We ran r²SCAN on the vanadium indium gallium carbide V4InGaC2 [P-6m2] and found that its ε2^inter(3 eV) is 14 and its ε2^inter(5 eV) is 12. When the magnesium rhodium palladium silicide Mg4RhPdSi2 [P-6m2] is calculated with r²SCAN, the ε2^inter(3 eV) is 12 and the ε2^inter(5 eV) is 7.0.